Compound; Case; Method; Distance from the Au atom to its nearest neighbour, As (charge +1) [Å]; Displacement of the Au atom from the lattice site (charge +1) [Å]
CuAu-ordered AlAs2Ga; Au substituting for Ga (Au_Ga), alloy with ordered site occupancies; HSE06; 2.47; 0.13